According to r2SCAN+rVV10, the (010) monoclinic Fe₄Pd₃Ni surface (space group C2/m, monoclinic) (6.8 Å film) has a work function of 4.31 eV.
At the r²SCAN level, tetragonal TiRhPdGa (space group I4̄m2, tetragonal) shows a density of states within about 0.4 eV of the Fermi level of 0.504 states/eV per atom.
According to r²SCAN, the point defect v_Zr[0] (3-fold site) in triclinic Zr₅S₂ (space group P1̄, triclinic) (28-atom cell) has a mean outward shift of the defect site's first shell of neighbours of 0.008 Å and a largest shift of a host atom of 0.229 Å.
According to SevenNet-l3i5 (machine-learned potential), orthorhombic Ba₄HfZrO₈ (space group Cmmm, orthorhombic) has an energy of formation of -3.11 eV per atom.
At the PBEsol level, the (010) orthorhombic Cu₂SiSeTe₂ surface (space group Cmc2₁, orthorhombic) (10.5 Å film) shows an ionization potential of 4.66 eV.
At the rVV10 level, rhombohedral Li₂SeI₆ (space group R3̄, rhombohedral) (remark: without LO-TO splitting) shows a top optical phonon of 233 cm⁻¹.
At the r2SCAN+rVV10 level, In2TeSe (space group P2/m) (remark: doubtful: it includes the strain energy of another functional's geometry) shows an energy of mixing from InTe and InSe in the R-3m structure of 9.668 meV/atom.
At the HSE06 level, Zn substituting for Ga in MnGa2SbO8 (space group Cmmm) (1 in 4) shows a net spin moment of the cell of 3 μB and a largest spin moment on one atom of 2.919 μB.
According to PBEsol, the (001) orthorhombic HfZr₂Ti₂N₅ surface (space group Immm, orthorhombic) (15.6 Å film) has a work function of 3.00 eV.
According to HISS, the (100) tetragonal Rb₂VCl₄Br₂ surface (space group I4/mmm, tetragonal) (10.6 Å film) has an ionization potential of 7.97 eV.
According to r2SCAN+rVV10, LiSO3F (space group C2/m) has a calculated widest gap near the Fermi level of 6.834 eV and a calculated gap between filled and empty levels of 6.834 eV.
At the r²SCAN level, the point defect Ga_Zn in trigonal BaLaAu₂Zn₂ (space group P3̄m1, trigonal) (1 in 8) shows a density of states within about 0.4 eV of the Fermi level of 0.693 states/eV per atom.
According to r²SCAN, trigonal RuRh₂Ga₃ (space group P3̄m1, trigonal) has a density of states within about 0.4 eV of the Fermi level of 0.222 states/eV per atom.
At the HSE06 level, monoclinic europium orthoniobate (space group C2/c, monoclinic) shows a largest spin moment on one atom of 5.966 μB.
At the PBEsol level, a neutral Ti-on-Cu antisite (4-fold site) in Ti3Cu3S8 (space group R-3m) (28-atom cell, from the pure elements) shows a defect formation energy of -1.65 eV.
According to PBEsol, the point defect Te_Sb (site 3 of 4) in rhombohedral Al₈PAs₃Sb₄ (space group R3m, rhombohedral) (8.33% Te) has a calculated widest gap near the Fermi level of 0.529 eV and a calculated gap between filled and empty levels of 0.000 eV.